At the HSEsol level, tetragonal W2IrCo (P4/mmm) (on the lattice of W2IrRh) shows a computed E_gap of 0.00 eV.